DFT results

the study of adsorption in BEEF-vdW (on RPBE's structures) gives Ni₃Sb(001) surface [Pmmn, orthorhombic] a spread of the adsorption energy of H over BEEF-vdW's ensemble of 0.09 eV, a spread of the adsorption energy of OOH over BEEF-vdW's ensemble of 0.33 eV and a spread of the adsorption energy of H less that of OOH over BEEF-vdW's ensemble of 0.33 eV.
the study of adsorption in BEEF-vdW (on RPBE's structures) predicts that the (001) surface of Ta2Se [P4/nmm] has a spread of the adsorption energy of H over BEEF-vdW's ensemble of 0.09 eV.
the study of adsorption in BEEF-vdW (on RPBE's structures) gives HfZr₃(404̄1) surface [P6/mmm, hexagonal] (slab: large) a spread of the adsorption energy of H over BEEF-vdW's ensemble of 0.09 eV.
the study of adsorption in BEEF-vdW (on RPBE's structures) gives V₃Cr₂(105) surface [I4/mmm, tetragonal] (slab: large) a spread of the adsorption energy of H over BEEF-vdW's ensemble of 0.05 eV.